Computed values

With rev-vdW-DF2 on r²SCAN+rVV10 geometries, we obtain for one W atom on free-standing pristine monolayer 1H-WSe2, at 6% biaxial tension (remark: not checked against measurements) a barrier to cross the sheet from its most stable binding site of 2.76 eV. With HSE06+rVV10 on r²SCAN+rVV10 geometries, we obtain for single W atom on Se-deficient freestanding monolayer 1T-PtSe2, one Se atom removed from the top surface (remark: not checked against measurements; may not be converged; assumes that the spin changes freely; a lower state that displaces an atom of the sheet isn't counted) a barrier to cross the sheet from its most stable binding site of 3.34 eV. With r²SCAN+rVV10, we obtain for one Cu atom on an ideal, vacancy-free InSe ML membrane (freestanding) (remark: not checked against measurements; may not be converged) a barrier to cross the sheet from its most stable binding site of 0.67 eV. With r²SCAN+rVV10, we obtain for single Co atom on freestanding pristine monolayer 1H-MoTe2 (remark: not checked against measurements) a barrier to cross the sheet from its most stable binding site of 2.33 eV. Calculations on single Ga atom on freestanding pristine monolayer 1T-PtS2 with HSE06+rVV10 on r²SCAN+rVV10 geometries (remark: not checked against measurements) yield a barrier to cross the sheet from its most stable binding site of 3.54 eV. Calculations on one Rh atom on free-standing monolayer 1H-TaS2 with one Ta vacancy with RPBE on rev-vdW-DF2 geometries (remark: not checked against measurements; leaving the opening costs more) yield a barrier to cross the sheet from its most stable binding site of 3.77 eV. With r²SCAN+rVV10, we obtain for single Ti atom on freestanding pristine monolayer 1H-WSe2 (remark: not checked against measurements; the highest hop lies on one face, not in the crossing; assumes that the spin changes freely; a lower state that displaces an atom of the sheet isn't counted) a barrier to cross the sheet from its most stable binding site of 0.94 eV. With rev-vdW-DF2, we obtain for one Ag atom on a free-standing 1H-TaS2 sheet with an isolated Ta vacancy (remark: not checked against measurements; leaving the opening costs more) a barrier to cross the sheet from its most stable binding site of 0.99 eV. With rev-vdW-DF2 on r²SCAN+rVV10 geometries, we obtain for a single Mo atom on unsupported pristine trigonal-prismatic (1H) monolayer WSe2 at 6% equibiaxial tensile strain (remark: not checked against measurements; may not be converged) a barrier to cross the sheet from its most stable binding site of 3.38 eV. With HSE06+rVV10 on r²SCAN+rVV10 geometries, we obtain for single W atom on freestanding pristine hexagonal bilayer SiO2 (remark: not checked against measurements; the top is a crossing of two electronic states; a lower site may be missing; assumes that the spin changes freely) a barrier to cross the sheet from its most stable binding site of 1.90 eV. Calculations on Al adatom on freestanding O-doped divacancy graphene with 4 O atoms substituted at the vacancy edge with HSE06+rVV10 on r²SCAN+rVV10 geometries (remark: not checked against measurements) yield a barrier to cross the sheet from its most stable binding site of 1.56 eV. With RPBE on r²SCAN+rVV10 geometries, we obtain for Ti adatom on free-standing 1L 1H-MoTe2 with one top-face Te atom exchanged for O (remark: not checked against measurements; assumes that the spin changes freely) a barrier to cross the sheet from its most stable binding site of 3.58 eV.